Simulation summary

compound, space group, case, functional, "shortest Ag–Ga bond length, q = +1 [Å]"
GaAlSb2 (gallium aluminum antimonide), "P-4m2, no. 115", "point defect Ag_i, ordered phase of the alloy", hybrid DFT (HSE06), 2.75